Crystal	System	Functional	Remark	Ionization energy of occupied level 10, counted from the highest, degenerate levels grouped [eV]	Ionization energy of occupied level 11, counted from the highest, degenerate levels grouped [eV]	Ionization energy of occupied level 12, counted from the highest, degenerate levels grouped [eV]
gaseous SiHFI2	name: fluorodiiodosilane	G0W0@ωB97X-D3(BJ)//ωB97X-D3(BJ)	not checked against measurements	21.5	22.3	37.6